RPBE on r2SCAN geometries predicts that Fe diffusing by the vacancy mechanism in Ni2Si [#62] (replacing nickel, paired with a nickel vacancy, b the shortest and c the longest axis) (remark: the same calculation in r2SCAN missed its lab check) has an extrinsic diffusion activation energy (fixed vacancy concentration) of 1.07 eV.